First-principles data

Task: estimate the r2SCAN+rVV10 result for polar o-phase (Pca21) Hf$_{0.5}$Zr$_{0.5}$O$_2$ containing uncompensated O vacancies at a site concentration of 1.56% ((111) layer biaxially strained by 0%, one Hf$_{16}$Zr$_{16}$O$_{63}$ quasirandom cell, no configurational averaging).
Answer: cell volume normalized per cation site 33.45 Å^3, mean polar off-site displacement of the anion sublattice from fluorite 0.295 Å and in-plane film stress, averaged over the two in-plane directions (tensile > 0) 0.2 GPa

Q: What does r2SCAN+rVV10 give for polar orthorhombic (Pca21) HfO$_2$ with La on 6.25% of the cation sites and Mo on 3.12% of the cation sites (0 GPa, one Hf$_{29}$La$_2$MoO$_{64}$ quasirandom supercell, spatially uniform +P to −P switching, cross-plane oxygen motion through Pbcm)?
A: The volume per cation site at the transition state is 33.11 Å^3 and the calculated energy band gap (at the transition state) is 2.15 eV.

Task: estimate the r2SCAN+rVV10 result for scandium-doped Hf$_{0.5}$Zr$_{0.5}$O$_2$ in the polar Pca2_1 phase, Sc on 12.5% of cation sites with compensating V_O on 3.12% of O sites ((001) layer biaxially strained by -2%, one Hf$_{14}$Zr$_{14}$Sc$_4$O$_{62}$ quasirandom cell, no configurational averaging) (remark: the polar phase is strongly distorted).
Answer: cell volume normalized per cation site 32.49 Å^3, mean polar off-site displacement of the anion sublattice from fluorite 0.207 Å and in-plane film stress, averaged over the two in-plane directions (tensile > 0) -9.4 GPa

Task: estimate the r2SCAN+rVV10 result for Ti-doped monoclinic ZrO$_2$ (P21/c) with 12.5% of cation sites substituted (lattice-matched to the polar phase's (111) plane under -2% biaxial strain, own minimum-energy orientation, cation disorder from a single Zr$_{28}$Ti$_4$O$_{64}$ SQS) (remark: the monoclinic phase is strongly distorted).
Answer: cell volume normalized per cation site 34.26 Å^3 and in-plane film stress, averaged over the two in-plane directions (tensile > 0) -3.0 GPa

Q: What does r2SCAN+rVV10 give for Ce-substituted ZrO$_2$ with the tetragonal P42/nmc structure and an Ce cation fraction of 6.25% (lattice-matched to the polar phase's (111) plane under -1% biaxial strain, own minimum-energy orientation, cation disorder from a single Zr$_{30}$Ce$_2$O$_{64}$ SQS)?
A: The cell volume normalized per cation site is 33.83 Å^3 and the in-plane film stress, averaged over the two in-plane directions (tensile > 0) is -1.6 GPa.

Q: What does r2SCAN+rVV10 give for Mg-Ta co-doped wurtzite AlN with 16.7% Mg and 8.33% Ta on the cation sites (+1% biaxially strained (0001) film, disorder represented by a single Al$_{36}$Mg$_8$Ta$_4$N$_{48}$ SQS, concerted polarization flip through the flat-layered hexagonal structure)?
A: The volume per cation site at the transition state is 19.56 Å^3, the axial ratio c/a at the transition state is 1.364 and the calculated energy band gap (at the transition state) is 0.80 eV.

Task: estimate the r2SCAN+rVV10 result for strontium-doped HfO$_2$ in the polar Pca2_1 phase, Sr on 3.12% of cation sites with compensating V_O on 1.56% of O sites ((111) layer biaxially strained by 0%, one Hf$_{31}$SrO$_{63}$ quasirandom cell, no configurational averaging).
Answer: cell volume normalized per cation site 33.36 Å^3, mean polar off-site displacement of the anion sublattice from fluorite 0.281 Å and in-plane film stress, averaged over the two in-plane directions (tensile > 0) 0.0 GPa

Task: estimate the r2SCAN+rVV10 result for non-polar Pbcn-phase HfO$_2$:Sn (3.12% cation-site substitution) with uncompensated vacancies on 3.12% of the O sites (zero external stress, random alloy modelled by one Hf$_{31}$SnO$_{62}$ SQS).
Answer: cell volume normalized per cation site 36.31 Å^3

Q: What does r2SCAN+rVV10 give for nonpolar orthorhombic Pbcn Hf$_{0.5}$Zr$_{0.5}$O$_2$ co-doped with 12.5% Nb on the cation sublattice and 6.25% N on the anion sublattice (zero external stress, random alloy modelled by one Hf$_{14}$Zr$_{14}$Nb$_4$O$_{60}$N$_4$ SQS)?
A: The cell volume normalized per cation site is 36.40 Å^3.

Task: estimate the r2SCAN+rVV10 result for P42/nmc tetragonal HfO$_2$ containing 12.5% gallium and 12.5% tantalum on the metal sites (zero external stress, random alloy modelled by one Hf$_{24}$Ga$_4$Ta$_4$O$_{64}$ SQS) (remark: the tetragonal cell is distorted, and is tetragonal only on average).
Answer: cell volume normalized per cation site 33.04 Å^3

Task: estimate the r2SCAN+rVV10 result for scandium-doped Hf$_{0.5}$Zr$_{0.5}$O$_2$ in the polar Pca2_1 phase, Sc on 6.25% of cation sites with compensating V_O on 1.56% of O sites (biaxially strained (+2%) (001) film, single Hf$_{15}$Zr$_{15}$Sc$_2$O$_{63}$ SQS, coherent polarization reversal, O-crossing path through Pbcm (cation planes traversed)).
Answer: volume per cation site at the transition state 33.44 Å^3 and calculated energy band gap (at the transition state) 3.63 eV

Task: estimate the r2SCAN+rVV10 result for aluminum-doped HfO$_2$ in the polar Pca2_1 phase, Al on 6.25% of cation sites with compensating V_O on 1.56% of O sites (biaxially strained (-2%) (111) film, single Hf$_{30}$Al$_2$O$_{63}$ SQS, coherent polarization reversal, O-crossing path through Pbcm (cation planes traversed)) (remark: the polar phase is strongly distorted).
Answer: volume per cation site at the transition state 31.55 Å^3 and calculated energy band gap (at the transition state) 4.08 eV